| crystal | space group | theory | result |
|---|---|---|---|
| Sr3P4 | Fdd2 | r2SCAN+rVV10 | calculated Kane energy at the minimum direct band gap 0.41 eV |
| rhombohedral KMg<sub>4</sub>As<sub>3</sub> | R-3m | r2SCAN+rVV10 | calculated Kane energy at the minimum direct band gap 1.84 eV; calculated optical absorption edge minus bandgap 0.44 eV |